First-principles data

Zr7F26 (Ibam) by r2SCAN meta-GGA -> E_f -3.92 eV/atom
Mo2BTeSe4 (P-3m1) by HSE06 hybrid DFT -> calculated VBM–CBM gap 0.31 eV
BaCd2Tl2 (I4/mmm) by r2SCAN meta-GGA -> total magnetic moment per atom 0.00 μB per atom
KH4ClF4 (C2), gap: G0W0, wavelength: 157, thickness: 500 by r²SCAN+rVV10 with independent particles and G0W0's gap, where absorption reaches 1 per μm -> photon energy at which the absorption coefficient reaches 1 μm⁻¹ 10.47 eV
TlIrBr6 (R-3) by rev-vdW-DF2 -> calculated density 6.43 g/cc, ΔE vs. competing phases 40 meV/atom
YMo2Si2C (P4/mmm) by r2SCAN meta-GGA -> flat-surface solar absorptance 44 %, Q_LSP (−ε′/ε″) at 633 nm 0.00, R(633 nm) 56 %, visible light transmittance of a film 10 nm thick 23 %, reflectance difference between polarizations at 633 nm 2 points
indium oxide (P-3m1) by HSE06 hybrid DFT -> E_f -1.45 eV/atom [observed: In2O3 (Ia-3): formation enthalpy -923 kJ/mol, or -1.913 eV/atom]
YP12I3 (P-1), start: r²SCAN by G₀W₀@r²SCAN -> lowest direct Eg^QP (G0W0 from r2SCAN) 1.01 eV, minimum direct gap minus fundamental gap from G0W0 on top of r2SCAN 0.00 eV
LaHgI5 (Cm) by a calculation of effective masses (r²SCAN on HSE06+D3's structure, without spin-orbit coupling) -> lowest hole effective mass in any crystal direction 1.36 m_0, maximum eigenvalue of the hole effective-mass tensor 17.91 m_0, energy separation to the next band at the valence band maximum 0.35 eV, minimum energy separation to the next conduction band for states near the CBM 0.32 eV, smallest energy separation to the next band among states near the valence band maximum 0.02 eV, energy separation between the CBM and the opposite-spin conduction band edge 0.00 eV
TiCoAl5 (P4/mmm) by DFT (PBEsol) -> V/N 15.0 Å3/atom
beryllium telluride (P63mc) by r2SCAN meta-GGA -> E_f -0.46 eV/atom
MoReSi4 (P4/mmm) by r2SCAN meta-GGA -> total magnetic moment per atom 0.00 μB per atom
Ga3Al2SiSb4 (P1) by r2SCAN meta-GGA -> V/N 27.7 Å3/atom
Ir3As13 (R-3) by r2SCAN meta-GGA -> E_f -0.26 eV/atom
Cs2MgBr4 (Pnma), window: 120 400 by r2SCAN meta-GGA -> position of the strongest Raman peak between 120 and 400 cm⁻¹ 165 1/cm, differential Raman cross-section per unit volume of the most intense peak between 120 and 400 cm⁻¹ 50.3 10⁻⁹ per cm and steradian, total Raman scattering efficiency in the 120–400 cm⁻¹ range (excluding LO modes) 53.0 10⁻⁹ per cm and steradian, integrated intensity of the strongest Raman peak between 120 and 400 cm⁻¹ relative to the whole spectrum 49 %, highest Γ-point phonon frequency without LO–TO splitting 328 1/cm
In3PTe2 (R3m) by r2SCAN meta-GGA -> electron effective mass in the lightest direction 0.13 m_0, m*e along the heaviest axis 0.19 m_0, electron DOS mass 0.14 m_0, CB to CB+1 separation ΔE at the CBM k-point 0.65 eV, minimum energy separation to the next conduction band for states near the CBM 0.61 eV, lowest hole effective mass in any crystal direction 0.17 m_0
C11b niobium disilicide by DFT (PBEsol) -> Allen–Dynes logarithmic average frequency 27.5 meV, λ⟨ω²⟩ 305 meV²
CsHBr2 (Immm) by HSE06 hybrid DFT -> calculated min. direct gap 5.66 eV
LaPtGe3 (I4mm) by r2SCAN meta-GGA -> calculated density 9.02 g/cc, ΔE vs. competing phases 11 meV/atom, cohesive energy per atom 5.05 eV/atom, total DOS at the Fermi energy 0.25 per eV per atom
Ni2BeSi (Fm-3m) by r2SCAN meta-GGA -> calculated density 6.55 g/cc, ΔE vs. competing phases -26 meV/atom, cohesive energy per atom 4.96 eV/atom, total DOS at the Fermi energy 0.39 per eV per atom
CoMnO4 (Cmmm) by r2SCAN meta-GGA (remark: the magnetic order is undecided) -> total magnetic moment per atom 0.00 μB per atom
SrSc2S4 (P2/m) by r2SCAN meta-GGA -> total magnetic moment per atom 0.00 μB per atom
LiCaAs (Pnma) by r²SCAN+rVV10 -> total magnetic moment per atom 0.00 μB per atom
olivine-type NaYGeO4, window: 700 1400 by r2SCAN meta-GGA -> position of the strongest Raman peak between 700 and 1400 cm⁻¹ 784 1/cm, differential Raman cross-section per unit volume of the most intense peak between 700 and 1400 cm⁻¹ 73.5 10⁻⁹ per cm and steradian, total Raman scattering efficiency in the 700–1400 cm⁻¹ range (excluding LO modes) 132.8 10⁻⁹ per cm and steradian, integrated intensity of the strongest Raman peak between 700 and 1400 cm⁻¹ relative to the whole spectrum 28 %, highest Γ-point phonon frequency without LO–TO splitting 839 1/cm